Simulation summary

PBEsol (partly with r2SCAN force constants) + T-matrix and Boltzmann transport gives interstitial C in β-Si3N4 (P63/m) (charge -2, no free-carrier scattering, 1e20 defects/cm³, averaged over directions) (remark: the same calculation in r2SCAN missed its lab check on dopants that give free carriers; the defect's scattering is probably a little low; this method makes the pure crystal's conductivity far too high) a lattice thermal conductivity at 300 K with defect scattering from force-constant changes only (defect mass neglected) of 76.4 W m⁻¹ K⁻¹. HSE06 (partly with r2SCAN force constants) + T-matrix and Boltzmann transport gives a Ba atom occupying a C lattice site in 4H-silicon carbide (P63mc) (4H polytype, hexagonal (h) C site, charge +2, 2 unpaired electrons, no free-carrier scattering, 1e20 defects/cm³, averaged over directions) (remark: the same calculation in r2SCAN missed its lab check on dopants that give free carriers; the defect's scattering is probably a little low; leaves out scattering by the defect's spin or reorientation; from a small supercell, whose images affect the defect strongly) a phonon thermal conductivity at 300 K with defect-induced force-constant changes but no mass difference of 207 W m⁻¹ K⁻¹. r2SCAN + T-matrix and Boltzmann transport predicts that a Ni atom occupying a Hf lattice site in monoclinic hafnia (charge -2, 2 unpaired electrons, no free-carrier scattering, 1e20 defects/cm³, averaged over directions) (remark: this method missed its lab check on dopants that give free carriers; the defect's scattering is probably a little low; leaves out scattering by the defect's spin or reorientation; the host's anharmonic force constants fit less well than usual) has a phonon thermal conductivity kph at 300 K for a Casimir length of 20 nm of 4.80 W m⁻¹ K⁻¹, a phonon thermal conductivity kph at 300 K for a Casimir length of 100 nm of 7.21 W m⁻¹ K⁻¹ and a phonon thermal conductivity kph at 300 K for a Casimir length of 1000 nm of 9.91 W m⁻¹ K⁻¹. r2SCAN + T-matrix and Boltzmann transport gives a N atom occupying an O lattice site in corundum-type gallium(III) oxide (charge +5, N relaxed off the site, like an interstitial beside a vacancy, no free-carrier scattering, 1e20 defects/cm³, averaged over directions) (remark: this method missed its lab check on dopants that give free carriers; the defect's scattering is probably a little low) a phonon thermal conductivity at 300 K with defect-induced force-constant changes but no mass difference of 10.4 W m⁻¹ K⁻¹. r2SCAN + T-matrix and Boltzmann transport gives Mo on Zn's site in wurtzite ZnO (P63mc) (charge +3, 1 unpaired electron, no free-carrier scattering, averaged over directions) (remark: this method missed its lab check on dopants that give free carriers; the defect's scattering is probably a little low; leaves out scattering by the defect's spin or reorientation) a kL (300 K, defect conc. 1e17 cm⁻³) of 47.9 W m⁻¹ K⁻¹, a κ_lat(300 K) at a defect concentration of 1×10¹⁸ cm⁻³ of 46.8 W m⁻¹ K⁻¹, a lattice heat conductivity for 1 × 10¹⁹ defects per cubic centimeter at 300 K of 40.1 W m⁻¹ K⁻¹, a lattice thermal conductivity at 300 K for a defect concentration of 1 × 10²⁰ cm⁻³ of 22.2 W m⁻¹ K⁻¹ and a lattice thermal conductivity (LTC) with 1 × 10^21 defects/cm^3 at T = 300 K of 7.58 W m⁻¹ K⁻¹. HSE06 (partly with r2SCAN force constants) + T-matrix and Boltzmann transport gives a Zr atom occupying a B lattice site in c-boron nitride (neutral, 1 unpaired electron, 1e20 defects/cm³) (remark: the same calculation in r2SCAN missed its lab check; leaves out scattering by the defect's spin or reorientation; from a small supercell, whose images affect the defect strongly; the force constants are rough) a LTC at 300 K with the defect modelled solely by its mass difference ΔM of 362 W m⁻¹ K⁻¹ and a phonon thermal conductivity at 300 K with defect-induced force-constant changes but no mass difference of 301 W m⁻¹ K⁻¹. PBEsol (partly with r2SCAN force constants) + T-matrix and Boltzmann transport predicts that interstitial P in bixbyite In2O3 (Ia-3) (charge +5, no free-carrier scattering) (remark: the same calculation in r2SCAN missed its lab check on dopants that give free carriers; the defect's scattering is probably a little low; rough, as it's largely extrapolated to long waves; rough, as an atom is too loosely held to be harmonic) has a lattice thermal conductivity (LTC) with 1 × 10^21 defects/cm^3 at T = 300 K of 1.61 W m⁻¹ K⁻¹. HSE06 (partly with r2SCAN force constants) + T-matrix and Boltzmann transport gives a H atom occupying an As lattice site in zinc-blende indium(III) arsenide (F-43m) (neutral, H relaxed off the site, like an interstitial beside a vacancy, 1e20 defects/cm³) (remark: the same calculation in r2SCAN missed its lab check; from a small supercell, whose images affect the defect strongly) a LTC at 300 K with the defect modelled solely by its mass difference ΔM of 23.6 W m⁻¹ K⁻¹ and a phonon thermal conductivity at 300 K with defect-induced force-constant changes but no mass difference of 9.75 W m⁻¹ K⁻¹.